First-principles data

| Formula | Case | Method | Remark | Initial-state zinc 1s core-electron binding energy minus its mean value in the film without defects [eV] | Zn 1s binding energy shift in the initial-state approximation, relative to the same atom without the defect [eV] |
|---|---|---|---|---|---|
| InGaZnO₄ (amorphous) | Zn atom (bonded to 3 O; to 4 O without the defect; 3.97 Å from the defect) at interstitial H (charge -1; as a hydroxyl; nearest metals Ga at 2.3 Å, In at 2.4 Å, Ga at 2.4 Å, Ga at 2.6 Å and In at 3.0 Å) | r2SCAN meta-GGA | not checked against measurements; a learned potential made the glass; metals trap two of the electrons, and in HSE06 such forms are almost never as stable as charge +1; includes a lasting rearrangement of the glass; without the cell's charged background, about 0.2 eV higher per unit of positive charge; with the core hole its sign may differ | 0.40 | 0.20 |